First-principles data

Q: What does r²SCAN give for SrPbZrTiO6 (Pm) (remark: doubtful: it includes the strain energy of another functional's geometry)?
A: The Pb2ZrTiO6–Sr2ZrTiO6 mixing energy (Pmm2 endmembers as reference) is -4.702 meV per atom.